With r2SCAN meta-GGA, we obtain for Br_O (site 1 of 2) in orthorhombic perovskite scandium aluminate (1 out of 24) (remark: doubtful: the cell, or its vacuum, may be too small for this result) a largest on-site spin moment of 0.319 μB. Calculations on Y2VO5 (space group C2/c) with AM05+U yield a largest on-site spin moment of 0.951 μB. Calculations on Rb2VF2Br4 (space group I4/mmm) with HSE03 yield a largest on-site spin moment of 1.006 μB. Calculations on Cu_Zn in Sr2NiZn2P3 (space group P63/mmc) (1 out of 12) with GGA-PBEsol (remark: doubtful) yield a largest on-site spin moment of 0.006 μB and a spin polarization P close to the Fermi level of -2.09 %.